When hexagonal ScAl3C3 (space group P6_3/mmc) (-1% [0001] uniaxial strain) is calculated with PBEsol (remark: without LO-TO splitting), the highest-frequency Γ mode without LO–TO splitting is 805 1/cm.
We ran PBEsol on CdZnTe2 (space group P-4m2) and found that its mean atomic volume is 31.0 A^3/atom.
We ran HSE06@PBE on tetragonal Al5YN6 (space group P4/mmm) and found that its calculated E_g^dir is 1.842 eV.
When TiMoN2 (space group P-6m2) (-1.2% uniaxial strain along [1-100]) is calculated with PBEsol, the density of states N(E) averaged over approximately E_F ± 0.2 eV is 0.580 states/eV per atom and the mean carrier speed at the Fermi energy is 2.538 10⁵ m/s.
When rhombohedral TiCrI6 (space group R3) is calculated with rVV10, the length of lattice vector a is 6.997 Å, the c-axis length is 19.75 Å, the crystal density is 5.125 g/cc and the mean nearest-neighbor separation is 2.781 Å.
When rhombohedral Ga2PBr (space group R3m) is calculated with GW (G₀W₀@PBEsol), the calculated band-gap energy is 1.71 eV.
When hexagonal Cs3Mn2FeF9 (space group P6_3/mmc) is calculated with PBE+U, the heat of formation is -2.93 eV/atom.
When tetragonal nickel (space group I4/mmm) (at a pressure of 4 GPa) is calculated with AM05, the calculated band-gap energy is 0.00 eV. Experimentally, Ni (phase not stated) at ambient pressure has a band gap of 0 eV (a metal, no gap).
When trigonal InGaSb2 (space group P3m1) is calculated with PBEsol, the mean atomic volume is 31.6 A^3/atom.
When monoclinic AlB4N3As2 (space group Cm) (at a pressure of 1 GPa) is calculated with rev-vdW-DF2 (remark: doubtful), the CBM effective mass is 0.46 m0.
We ran PET-OMat-S (machine-learned potential) on rhombohedral ScTlSe2 (space group R-3m) (uniaxial ε_[0001] = -3.6%, ε_⊥ = 0) (remark: without LO-TO splitting) and found that its highest-frequency Γ mode without LO–TO splitting is 257 1/cm.
We ran PBEsol on cubic ZrO2 (space group Fm-3m) (remark: without LO-TO splitting) and found that its highest-frequency Γ mode without LO–TO splitting is 581 1/cm. When ZrO2 (monoclinic, P21/c) is measured, the highest zone-centre phonon is 757 cm⁻¹ (highest Raman-active mode, Raman spectroscopy).
We ran PBEsol on tetragonal Sr2TiSnO6 (space group I4/m) and found that its minimum optical phonon frequency ω_min at the Γ point (imaginary modes negative) is -37.65 1/cm.
We ran LDA on hexagonal WMo3N4 (space group P-6m2) (+3% [1-100] uniaxial strain) and found that its mean atomic volume is 9.9 A^3/atom.
When a two-dimensional structure of MoSTe (both in-plane lattice constants changed by +1.5%) is calculated with PBE (remark: doubtful), the ionization potential (IP) is 4.33 eV.
We ran r2SCAN on tetragonal CrZrN2 (space group P4/mmm) and found that its longitudinal wave velocity of the polycrystalline aggregate is 8.242 km/s, its transverse wave speed c_T in a polycrystalline solid is 4.873 km/s and its θ_D from elastic constants is 724.5 K.
When GaAlAs2 (space group P3m1) (P3m1 order with 17% unlike pairs) is calculated with SevenNet-l3i5 (machine-learned potential), the heat of formation is -0.42 eV/atom.
We ran PBEsol on rhombohedral KNa4AuSb2 (space group R-3m) and found that its mean atomic volume is 28.7 A^3/atom.
When tetragonal Ba2ZrTiO6 (space group P4/mmm) (-0.5% isotropic strain within the (110) plane) is calculated with PBE, the CBM effective mass is 0.64 m0.
We ran PBE+D3(BJ) on monoclinic TaPtAs2Br2 (space group Pm) (-0.5% [010] uniaxial strain) and found that its mean atomic volume is 22.2 A^3/atom.
When trigonal Ge2SbAuO5 (space group P3m1) is calculated with rev-vdW-DF2, the heat of formation is -0.76 eV/atom.
We ran PBE on Li2TaNbO6 (space group R-3) and found that its calculated E_g^dir is 2.947 eV.
We ran Tersoff (force field) on monoclinic GeSi4 (space group C2/m) (+3% [010] uniaxial strain) and found that its strain energy per atom is 8.134 meV per atom and its σ_uniaxial (tensile > 0) is 4.261 GPa.
When orthorhombic In2GaAs2Sb (space group Imm2) is calculated with SCAN, the mean atomic volume is 28.3 A^3/atom.
When tetragonal Fe2Si5 (space group P4/mmm) (+1.5% isotropic strain within the (001) plane) is calculated with PBE, the density of states N(E) averaged over approximately E_F ± 0.4 eV is 0.429 states/eV per atom, the strain energy per atom is 6.059 meV per atom and the average in-plane stress (tensile positive) is 4.776 GPa.
When orthorhombic Sr2LaTaO6 (space group Pmm2) is calculated with PBEsol, the mean atomic volume is 17.1 A^3/atom.
We ran PBEsol on monoclinic Ta2Nb2Si3Ge (space group Pm) and found that its heat of formation is -0.35 eV/atom.
When trigonal Cd2Zn6S7Se (space group P3m1) (-1.6% isotropic strain within the (0001) plane) is calculated with PBEsol (remark: doubtful), the out-of-plane strain normal to (0001) is 1.139 %.
We ran r2SCAN on tetragonal ScSi2NbO8 (space group I-4m2) (fixed LuSi2NbO8 cell) and found that its calculated band-gap energy is 3.01 eV.
When Cu2NF (space group P-4m2) (at 10 GPa) is calculated with r2SCAN, the mean atomic volume is 10.7 A^3/atom.
When MoWN2 (space group P-6m2) (+2% biaxial strain in the (0001) plane) is calculated with PBEsol, the out-of-plane strain normal to (0001) is -1.300 %.
When hexagonal CoCuGa6 (space group P-6m2) is calculated with PET-OMat-S (machine-learned potential), the heat of formation is -0.01 eV/atom.